Relaxed structures from a DFT study of the aqueous cleavage of the Sc-O bond of Sc(OH)F(H2O)-OSc(OH)2(H2O) (a cluster model of Sc2O3) by OH⁻; 3 further explicit waters, hydrolysis

They can include metastable forms and fragments. Learned potentials proposed many of the starting structures.

The products' complex (1 F, 14 H, 10 O and 2 Sc atoms, charge -1, singlet), relaxed in B3LYP-D4 in a continuum of water:
27
pbc="F F F"
O -0.815 -1.559 -0.045
Sc -1.277 -0.013 1.505
O -3.098 -0.87 1.569
O -1.555 1.376 0.031
O 0.912 0.428 1.401
Sc 1.789 0.43 -2.24
O -0.306 1.206 -2.18
O 1.808 1.131 -4.121
F 3.649 -0.209 -2.246
O 2.012 1.633 -0.603
O -0.389 -1.665 2.879
O -1.446 1.151 3.128
O 0.972 -1.402 -1.87
H 2.911 1.874 -0.341
H -3.632 -0.829 2.374
H -1.663 2.304 0.282
H 1.357 0.908 0.616
H -0.822 1.279 -1.289
H 2.583 0.967 -4.675
H -2.273 1.201 3.626
H -0.932 0.861 -2.833
H -0.73 -1.666 3.787
H -0.502 -2.575 2.561
H -0.098 -1.504 -0.778
H 1.541 -0.238 1.714
H -1.559 -2.052 -0.417
H 1.562 -2.169 -1.836
